When HfSc$_{3}$Ga$_{2}$Al$_{2}$ (C2/m, monoclinic) is calculated with PBE (remark: doubtful: the cell and its end members may not have kept one structure), the mixing energy relative to Sc$_{2}$GaAl and Hf$_{2}$GaAl in the Cmmm structure is 17.36 meV per atom.
We ran MACE-MPA-0 (machine-learned potential) on HfScGaAl (Imma) (remark: doubtful: the cell and its end members may not have kept one structure) and found that its mixing energy relative to Sc$_{2}$GaAl and Hf$_{2}$GaAl in the Cmmm structure is 24.09 meV per atom.